DFT results

We ran PET-OMat-S (machine-learned potential) on the (010) surface of baddeleyite-type hafnium oxide (5.2 Å film) and found that its γ_surf is 2.41 J m-2.
We ran DFT-PBE on the (001) surface of copper titanium sulfide Cu4TiS4 (I-42m, no. 121) (16.0 Å film) and found that its γ_surf is 0.26 J m-2.
We ran PET-OMAD-S (machine-learned potential) on the (10-10) surface of WTeO6 (R-3) (7.3 Å film) and found that its γ_surf is 0.86 J m-2.
We ran LDA+U on the (11-20) surface of geikielite (magnesium titanate) (R-3, no. 148) (7.6 Å film) (remark: doubtful: it includes the strain energy of another functional's geometry) and found that its γ_surf is 1.82 J m-2.
We ran SevenNet-l3i5 (machine-learned potential) on the (110) surface of sodium platinum hydride Na2PtH6 (Fm-3m, no. 225) (7.7 Å film) and found that its γ_surf is 0.17 J m-2.
When the (11-20) surface of AsP (R3m, no. 160) (16.3 Å film) is calculated with revTPSS (remark: doubtful: it includes the strain energy of another functional's geometry), the γ_surf is 0.63 J m-2.
We ran DFT-PBE on the (11-20) surface of HgZnSeTe (R3m) (4.4 Å film) and found that its γ_surf is 0.06 J m-2.
We ran MACE-MPA-0 (machine-learned potential) on the (001) surface of magnesium hafnium oxide MgHf2O5 (Cmcm, no. 63) (15.7 Å film) and found that its γ_surf is 1.62 J m-2.
When the (100) surface of cadmium magnesium selenide Cd2MgSe3 (I-4m2, no. 119) (6.4 Å film) is calculated with DFT-PBEsol, the γ_surf is 0.42 J m-2.
When the (001) surface of B20 MnSi (P213) (6.8 Å film) is calculated with DFT-PBE, the γ_surf is 2.05 J m-2.
When the (11-20) surface of Co-Pd compound CoPd (R-3m, no. 166) (9.4 Å film) is calculated with optB86b-vdW (remark: doubtful: it includes the strain energy of another functional's geometry), the γ_surf is 2.06 J m-2.
We ran DFT-PBE on the (001) surface of NiAsSe (P213) (8.8 Å film) and found that its γ_surf is 0.43 J m-2.
When the (010) surface of ordered Sc0.5In0.25Al0.25N (C2/m, no. 12) (7.9 Å film) is calculated with DFT-PBE, the γ_surf is 2.09 J m-2.
When the (110) surface of B2 nickel monoaluminide (Pm-3m, no. 221) (6.1 Å film) is calculated with DFT-PBE, the γ_surf is 1.57 J m-2.
When the (11-20) surface of ordered Sn0.5Si0.5C (R3m, no. 160) (6.6 Å film) is calculated with PET-OMat-S (machine-learned potential), the γ_surf is 1.77 J m-2.
When the (10-11) surface of CoAl4 (R-3m) (4.9 Å film) is calculated with DFT-PBE, the γ_surf is 1.12 J m-2.
When the (11-20) surface of delafossite PdCoO2 (R-3m) (4.3 Å film) is calculated with DFT-PBE, the γ_surf is 1.49 J m-2.
When the (110) surface of ZrAlC2 (P4/mmm) (11.4 Å film) is calculated with DFT-PBEsol, the γ_surf is 1.26 J m-2.
We ran PW91 on the (11-20) surface of Mn2SbBi (P-6m2) (6.3 Å film) (remark: doubtful: it includes the strain energy of another functional's geometry) and found that its γ_surf is 0.89 J m-2.
We ran PET-MAD-S 1.6 (machine-learned potential) on the (0001) surface of Mn-Ir compound Mn3Ir (P63/mmc, no. 194) (7.9 Å film) and found that its γ_surf is 2.83 J m-2.
When the (100) surface of Pd2GeSi (Pmn21) (7.0 Å film) is calculated with DFT-PBEsol, the γ_surf is 1.43 J m-2.
When the (001) surface of Ta-Mo compound TaMo2 (Cmcm, no. 63) (9.0 Å film) is calculated with EAM (force field), the γ_surf is 2.18 J m-2.
When the (11-20) surface of ordered Ga0.5Al0.5P (P3m1, no. 156) (5.7 Å film) is calculated with DFT (LDA), the γ_surf is 1.01 J m-2.
We ran MACE-MPA-0 (machine-learned potential) on the (001) surface of C54 titanium disilicide (4.2 Å film) and found that its γ_surf is 1.72 J m-2.